DFT results

formula, case, theory, remark, "F vibrational frequency (lower of two transverse modes, frozen lattice) [cm⁻¹]", higher frequency of the two F modes orthogonal to the reaction coordinate in a rigid host [cm⁻¹]
the transition state for diffusion of F into the Si-terminated ZrSi2(021) surface, "axes c < a < b, the most weakly bound atom of an adsorbed layer of 9.8 F atoms/nm² (6 per cell), with the others left on the surface, between its most stable site on the surface and that up to 2.58 Å deep", rev-vdW-DF2, "a whole plane shifted sideways, so it may depend on the slab's size; the saddle leads to a state with another adatom moved", 301, 454